DFT results

CaCu2Si4Y (Amm2) was studied in DFT (r2SCAN), where its absorption of a small sphere in water (400 to 700 nm) equals 15 μm²/μm³ and its absorption of a small sphere in water (700 to 1350 nm) equals 5.6 μm²/μm³.
C3Mo2ScZr (Cm) was studied in DFT (r2SCAN), where its absorption of a small sphere in water (400 to 700 nm) equals 14 μm²/μm³ and its absorption of a small sphere in water (700 to 1350 nm) equals 5.6 μm²/μm³.
Within DFT (r2SCAN), C2Hf3ScSn2 (P3m1) is found to have an absorption of a small sphere in water (400 to 700 nm) of 14 μm²/μm³ and an absorption of a small sphere in water (700 to 1350 nm) of 6.4 μm²/μm³.
Within DFT (r2SCAN), Ag6Al5Mg (Cmmm) is found to have an absorption of a small sphere in water (400 to 700 nm) of 13 μm²/μm³ and an absorption of a small sphere in water (700 to 1350 nm) of 2.4 μm²/μm³.
MnP-type CoP was studied in DFT (r2SCAN), where its absorption of a small sphere in water (400 to 700 nm) equals 13 μm²/μm³ and its absorption of a small sphere in water (700 to 1350 nm) equals 4.9 μm²/μm³.
Within DFT (r2SCAN), AlMg14Si (Amm2) is found to have an absorption of a small sphere in water (400 to 700 nm) of 5.6 μm²/μm³ and an absorption of a small sphere in water (700 to 1350 nm) of 1.3 μm²/μm³.
Ni2PtSe4 (P-1) was studied in DFT (r2SCAN), where its absorption of a small sphere in water (400 to 700 nm) equals 21 μm²/μm³ and its absorption of a small sphere in water (700 to 1350 nm) equals 5.8 μm²/μm³.
Within DFT (r2SCAN), Sc3Mg4Al (Immm) is found to have an absorption of a small sphere in water (400 to 700 nm) of 22 μm²/μm³ and an absorption of a small sphere in water (700 to 1350 nm) of 4.1 μm²/μm³.
NiCu2Zn (C2/m) was studied in DFT (r2SCAN), where its absorption of a small sphere in water (400 to 700 nm) equals 20 μm²/μm³ and its absorption of a small sphere in water (700 to 1350 nm) equals 4.3 μm²/μm³.
Within DFT (r2SCAN), AuHfN (Pmmn) is found to have an absorption of a small sphere in water (400 to 700 nm) of 20 μm²/μm³ and an absorption of a small sphere in water (700 to 1350 nm) of 3.9 μm²/μm³.
Within DFT (r2SCAN), ordered MgTa0.5Nb1.5N3 (C2/m) is found to have an absorption of a small sphere in water (400 to 700 nm) of 25 μm²/μm³ and an absorption of a small sphere in water (700 to 1350 nm) of 3.9 μm²/μm³.
AsCTa2 (R3m) was studied in DFT (r2SCAN), where its absorption of a small sphere in water (400 to 700 nm) equals 12 μm²/μm³ and its absorption of a small sphere in water (700 to 1350 nm) equals 7.1 μm²/μm³.